Computed values

Calculations on a free-standing 1.09 nm thick (112) film of tantalum phosphide (TaP) [I41md] (10 atomic layers, unlike faces with the top one Ta-terminated) with PBEsol on rescaled r²SCAN geometries (remark: functionals differ widely on its moments) yield a DOS at E_F of 0.507 states/(eV atom).
Calculations on the loss of one H atom from adsorbed HCOOH to the Ru(10-15) surface, leaving HCOO* and H* with optB88-vdW//rev-vdW-DF2 (remark: the same calculation in rev-vdW-DF2 missed its lab check) yield an E_TS − E_IS, with the adsorbed reactant as initial state of 0.44 eV and a transition-state energy relative to the gas-phase reactant of -0.85 eV.